formula  case  theory  remark  result
polar orthorhombic HfO₂ (space group 29) with a cation-site Si fraction of 9.38%  fully relaxed, single Hf₂₉Si₃O₆₄ SQS  r²SCAN+rVV10  the polar phase is strongly distorted; the cell is held, and may deform if free  mean static permittivity (at fixed strain) 29.1; static permittivity along the long axis a (at fixed strain) 18.3; static permittivity along b (at fixed strain) 29.5; static permittivity along the polar axis c (at fixed strain) 39.3
Co-doped m-HfO₂ (P21/c), 3.12 cat% Co, with 1.56% compensating O vacancies  fully relaxed, single Hf₃₁CoO₆₃ SQS  r²SCAN  -  mean static permittivity (at fixed strain) 17.4; lowest principal static permittivity (at fixed strain) 14.6; middle principal static permittivity (at fixed strain) 18.2; highest principal static permittivity (at fixed strain) 19.5
polar orthorhombic ZrO₂ (space group 29) with a cation-site Si fraction of 6.25%  (111) film, -1% biaxial strain, one Zr₃₀Si₂O₆₄ SQS  r²SCAN+rVV10  not checked against measurements  mean static permittivity (at fixed strain) 27.2; static permittivity normal to the film (at fixed strain) 28.2; mean optical permittivity 4.92; static permittivity along the long axis a (at fixed strain) 19.3; static permittivity along b (at fixed strain) 28.6; static permittivity along the polar axis c (at fixed strain) 33.8
rutile TiO₂ supercell (8 formula units) with 1 Al substituting for Ti and 1 F for O  lowest-energy arrangement considered, -2% biaxial epitaxial strain, (110) film, space group Cm, ideal rutile axes ordered a ≤ b, single-domain state at 0 K with strain held fixed  LDA  the same calculation in r2SCAN+rVV10 missed its lab check; the cell is polar, so this may be a frozen ferroelectric's response; undoped rutile TiO2 comes out much too soft  mean static permittivity 55.5; static permittivity normal to the film 80.7; static permittivity along a 57.9; static permittivity along b 57.9; static permittivity along c 50.7
Si-alloyed anatase TiO₂ with 1 Si on the Ti sublattice per 8 formula units  single-domain P-42m film, (001) orientation, biaxial strain of 0%, a ≤ b along the ideal anatase axes, fixed cell at 0 K  LDA  the same calculation in r2SCAN+rVV10 missed its lab check  mean static permittivity 34.2; static permittivity normal to the film 23.8; static permittivity along a 39.4; static permittivity along b 39.4; static permittivity along c 23.8
tetragonal P42/nmc HfO₂ with Yb substituting 18.8% of the cation sites and charge-compensating vacancies on 4.69% of the O sites  fully relaxed, single Hf₂₆Yb₆O₆₁ SQS  r²SCAN+rVV10  this method missed its lab check; the tetragonal cell is distorted, and is tetragonal only on average; nearer to cubic than to tetragonal  mean static permittivity (at fixed strain) 26.8; lowest principal static permittivity (at fixed strain) 23.4; middle principal static permittivity (at fixed strain) 26.7; highest principal static permittivity (at fixed strain) 30.3
tetragonal P42/nmc Hf₀.₅Zr₀.₅O₂ with Lu substituting 6.25% of the cation sites and charge-compensating vacancies on 1.56% of the O sites  epitaxially strained to the (001) plane of the polar phase at 0% biaxial strain, in its own lowest-energy orientation, single Hf₁₅Zr₁₅Lu₂O₆₃ SQS  r²SCAN+rVV10  this method missed its lab check; the tetragonal cell is distorted, and is tetragonal only on average  mean static permittivity (at fixed strain) 39.6; static permittivity normal to the film (at fixed strain, with its fourfold axis in the film's plane) 43.9; lowest principal static permittivity (at fixed strain) 20.3; middle principal static permittivity (at fixed strain) 38.3; highest principal static permittivity (at fixed strain) 60.0
monoclinic (P21/c) ZrO2 with Al on 3.12% of the cation sites, Sc on 3.12% of the cation sites and compensating vacancies on 1.56% of the O sites  stress-free, one quasi-random Zr30AlScO63 cell  LDA  -  mean static permittivity (at fixed strain) 19.4; lowest principal static permittivity (at fixed strain) 16.2; middle principal static permittivity (at fixed strain) 20.3; highest principal static permittivity (at fixed strain) 21.6
polar orthorhombic ZrO₂ (space group 29) with a cation-site Ge fraction of 3.12%  fully relaxed, single Zr₃₁GeO₆₄ SQS  LDA  -  mean static permittivity (at fixed strain) 24.8; static permittivity along the long axis a (at fixed strain) 21.0; static permittivity along b (at fixed strain) 27.0; static permittivity along the polar axis c (at fixed strain) 26.5
HfO₂ in the tetragonal P42/nmc phase with 6.25% aluminum and 6.25% vanadium substitution on the cation sublattice  fully relaxed, single Hf₂₈Al₂V₂O₆₄ SQS  PBEsol  the same calculation in r2SCAN+rVV10 missed its lab check; the tetragonal cell is distorted, and is tetragonal only on average  mean static permittivity (at fixed strain) 33.9; lowest principal static permittivity (at fixed strain) 20.5; middle principal static permittivity (at fixed strain) 39.1; highest principal static permittivity (at fixed strain) 42.2
polar orthorhombic HfO₂ (space group Pca2_1) with 6.25% of the cations replaced by Y and 6.25% by Nb  (001) film, +2% biaxial strain, one Hf₂₈Y₂Nb₂O₆₄ SQS  PBEsol  not checked against measurements  mean static permittivity (at fixed strain) 26.4; static permittivity normal to the film (at fixed strain) 26.0; mean optical permittivity 5.21; static permittivity along the long axis a (at fixed strain) 22.2; static permittivity along b (at fixed strain) 30.9; static permittivity along the polar axis c (at fixed strain) 26.0
RP Ba₄Zr₃O₁₀  stress-free, space group Cmce, the ideal Ruddlesden-Popper cell's axes a ≤ b, single domain at 0 K and fixed strain  LDA  its symmetry isn't settled; one mode may be slightly unstable  mean static permittivity 42.0; static permittivity along a 48.8; static permittivity along b 48.8; static permittivity along c 28.3
monoclinic (P21/c) HfO2 with Pb on 6.25% of the cation sites and compensating vacancies on 3.12% of the O sites  stress-free, one quasi-random Hf30Pb2O62 cell  r²SCAN  -  mean static permittivity (at fixed strain) 18.8; lowest principal static permittivity (at fixed strain) 16.2; middle principal static permittivity (at fixed strain) 19.3; highest principal static permittivity (at fixed strain) 20.9
Hf₀.₅Zr₀.₅O₂ (polar orthorhombic Pca2₁) doped with Ca on 3.12% of the cation sublattice and charge-balanced by vacancies on 1.56% of O sites  fully relaxed, single Zr₁₆Hf₁₅CaO₆₃ SQS  r²SCAN  -  mean static permittivity (at fixed strain) 23.8; static permittivity along the long axis a (at fixed strain) 20.5; static permittivity along b (at fixed strain) 25.2; static permittivity along the polar axis c (at fixed strain) 25.5
polar orthorhombic (Pca21) ZrO2 with Ga on 6.25% of the cation sites and Nb on 6.25% of the cation sites  stress-free, one quasi-random Zr28Ga2Nb2O64 cell  r²SCAN  -  mean static permittivity (at fixed strain) 27.8; static permittivity along the long axis a (at fixed strain) 21.5; static permittivity along b (at fixed strain) 30.5; static permittivity along the polar axis c (at fixed strain) 31.4
rutile TiO₂  (100) film at 0% biaxial strain, space group I212121, the ideal rutile cell's axes, single domain at 0 K and fixed strain  PBEsol  the same calculation in r2SCAN+rVV10 missed its lab check; its symmetry isn't settled; undoped rutile TiO2 comes out much too soft  mean static permittivity 498; static permittivity normal to the film 294; static permittivity along a 294; static permittivity along b 298; static permittivity along c 900